{"compound": "Ru4Sr2SiGe3", "space_group": "Amm2, #38", "method": "DFT-PBEsol", "remark": "doubtful: it relaxed to a cell whose proportions differ from the given one's by over 8%", "enthalpy of formation [eV/atom]": -0.5}